DFT results

4H-SiC(000-1) with one H on each top C atom, etch step (*Si)3CH + O(g) → (*Si)3C• + OH(g) (O• taking H), cell area 0.98 nm² by rev-vdW-DF2//r²SCAN+rVV10 (remark: r2SCAN+rVV10 missed its lab check on barriers; its electronic state is in doubt; on the hexagonally stacked one of this polytype's two terraces; semilocal DFT tends to lower or remove radicals' barriers) -> Ea,rev (from the adsorbed products) 0.35 eV, highest overall barrier between any state and a later state, with the desorption step counted 0.65 eV
β-Si3N4(0001) with 6.0 NH2 and 6.0 NH per nm², reaction N-H* + Cu(acac)2 → N-Cu(acac)* + Hacac (first ligand exchange), 1.50 nm² cell by ωB97M-V//r²SCAN+rVV10 (remark: r2SCAN+rVV10 missed its lab check on barriers; a higher saddle may lie on the way; the saddle covers only a later part of the step; the saddle covers only part of the step) -> activation energy of the reverse reaction starting from the adsorbed products -0.03 eV
fluorinated wurtzite ZnO(0001) with 5.6 bridging F per nm², etch step *ZnF2 + *O + HF(g) + HF(g) → *ZnF2-F + *O-H + HF(g), where F is shared with Zn and Zn (HF splitting its H-F bond over ZnF2 and O, with a second HF as the proton's relay), in-plane cell area of 1.08 nm² by RPBE//r²SCAN+rVV10 (remark: not checked against measurements; a barrierless path may exist; a higher saddle may lie on the way; other bonds change too; the polar slab has an unscreened field; the product isn't quite the equation's; the saddle covers only a later part of the step; the saddle covers only part of the step) -> reverse barrier height measured from the adsorbed product state 0.21 eV
non-crystalline SiO2 with free OH at an areal density of 1.4 nm⁻², etch step (*O)2Si(OH)2 + H2O(g) → (*O)Si(OH)3 + *OH (H2O breaking the Si-O back bond, with a neighbouring group of the surface as the proton's relay; once the site has reacted with 1 H2O), Si site with initial Si-O bond lengths of 1.61, 1.63, 1.63 and 1.64 Å, cleavage of the 1.63 Å bond, 1.45 nm² surface cell by HSE06-D3(BJ)//r²SCAN+rVV10 (remark: r2SCAN+rVV10 missed its lab check on barriers; a higher saddle may lie on the way; one patch of a glass that a learned potential made; one site of one small amorphous model; other bonds change too; the saddle covers only a later part of the step; the saddle covers only part of the step; the surface is metastable, as it has a lower form) -> reverse activation barrier measured from an intermediate state 1.15 eV
O vacancy in the interfacial region of orthorhombic Hf0.5Zr0.5O2(100) on amorphous Al2O3, 2.3 Å into the amorphous Al2O3 from interface 1, total charge +1, reaction: H in the O vacancy → the vacancy + H on a nearby anion by r2SCAN (remark: one path at one site in one model; the products have a lower arrangement; not checked against measurements) -> reverse energy barrier 0.81 eV, ΔE = E_final − E_initial 2.62 eV
Si0.5Ge0.5(100)-(2×1), with one H on each dimer atom, etch step (*Si)Si(OH)3 + H2O(g) → *SiH + Si(OH)4(g) (H2O breaking the last Si-Si back bond; once the site has reacted with 2 H2O), at the Si that starts bonded to O at 1.63, O at 1.64, O at 1.64 and Si at 2.35 Å, whose 2.35 Å bond breaks, 1.22 nm² cell by RPBE//r²SCAN+rVV10 (remark: r2SCAN+rVV10 missed its lab check on barriers; may include the relief of strain in an etched pit; one random arrangement of the alloy) -> reverse activation barrier measured from an intermediate state 2.44 eV
H-terminated Ge(111) (one H per surface Ge atom), etch step (*Ge)GeF3 + HF(g) + HF(g) → *GeH + GeF4(g) + HF(g) (HF breaking the last Ge-Ge back bond, with a second HF as the proton's relay; once the site has reacted with 2 HF), in-plane cell area of 1.25 nm² by r²SCAN+rVV10 (remark: this method missed its lab check on barriers; may include the relief of strain in an etched pit; other bonds change too) -> reverse activation barrier measured from an intermediate state 0.89 eV
Cl-terminated (-111) surface of monoclinic HfO2 with 9.2 Cl atoms per nm², ligand transfer Cl* + Zn(CH3)2 → CH3* + ZnCl(CH3), which hands CH3 to a top Hf atom (originally bonded to 4 O and 3 Cl), cell area 1.31 nm² by r²SCAN+rVV10 (remark: this method missed its lab check on barriers; a far lower form of the product probably exists; includes the strain of a crowded layer) -> Ea,rev (from the adsorbed products) 0.04 eV
anatase TiO2(001) with a terminal hydroxyl coverage of 4.7 OH/nm², reaction OH* + HCOOH → O2CH* + H2O (surface group's replacement), surface supercell of 1.28 nm² by r²SCAN+rVV10 (remark: not checked against measurements; a higher saddle may lie on the way; the saddle covers only a later part of the step; the saddle covers only part of the step) -> activation energy of the reverse reaction starting from the adsorbed products 0.03 eV
otherwise hydrogen-terminated Si(001)-2×1 surface, reaction SnH3* + H* → SnH2* + H2(g) (elimination from an adsorbed fragment; the group's H leaves with the other site's H) at the two atoms of one dimer (Si-SnH3 and Si-H), simulation cell of area 2.36 nm² by r²SCAN+rVV10 (remark: not checked against measurements; a state may be no true minimum; the path's product lies well above the lowest) -> Ea,rev (from adsorbed products) 0.09 eV